Simulation summary

According to rev-vdW-DF2, iridium incorporated on the indium sublattice (6-fold site) in In3Se4 (#166) (1 out of 12) has an electronic density of states near the Fermi level (within about 0.4 eV) of 0.228 states/eV per atom.
According to hybrid DFT (HSE06), a neutral antimony vacancy in Sc4SbTe3 (#65) (32-site supercell) has an electronic density of states near the Fermi level (within about 0.4 eV) of 0.471 states/eV per atom.
According to optB88-vdW, CaMg3 (#194) has an electronic density of states near the Fermi level (within about 0.2 eV) of 0.544 states/eV per atom.
At the rVV10 level, MnSeTe (#156) shows an electronic density of states near the Fermi level (within about 0.2 eV) of 0.472 states/eV per atom, an average Fermi velocity of 3.813 10⁵ m/s, a spin polarisation near the Fermi level of 34.21 %, a maximum atom-resolved spin moment of 3.155 Bohr magnetons, a magnetocrystalline anisotropy energy (positive for an easy axis) of 0.434 meV per atom and a MAE per unit volume (positive for easy-axis anisotropy) of 2.899 MJ/m³.